{"compound": "CsKGeCl6", "space_group": "F-43m", "method": "HISS", "remark": "doubtful: it includes the strain energy of another functional's geometry", "mixing energy relative to K2GeCl6 and Cs2GeCl6 in the I4/m structure [meV atom⁻¹]": 7.067}